| Crystal | Space group | System | Functional | Result |
|---|---|---|---|---|
| ZrTiN2 | R-3m | at 10 GPa | GGA-PBE | N(E) within ~0.2 eV of E_F 0.388 states/eV per atom |
| Al6ZnSiN8 | Pm | -1.5% biaxial strain in the (010) plane | GGA-PBE | lattice parameter a 4.948 Å; b lattice parameter 6.361 Å; c 5.305 Å; theoretical density 3.654 g/cm^3; ⟨d_NN⟩ 1.838 Å; shortest bond length from Zn to its first coordination sphere 2.026 Å |